crystal	symmetry	method	net magnetization [μB/atom]
YbSiO3	C2/c	r2SCAN	0.0